Os (space group P63/mmc), free-standing 4.97 nm thick (0001) film, 23 atomic layers, 300 K, current along [1-100]
functional: PBEsol on rescaled r2SCAN geometries
remark: not checked against measurements
ballistic electrical conductance per unit width with a rigid -0.2 eV shift of the Fermi level: 75.3 G₀/nm
ballistic electrical conductance per unit width with a rigid -0.1 eV shift of the Fermi level: 74.8 G₀/nm
ballistic electrical conductance per unit width with a rigid +0.1 eV shift of the Fermi level: 77.1 G₀/nm
ballistic electrical conductance per unit width with a rigid +0.2 eV shift of the Fermi level: 76.6 G₀/nm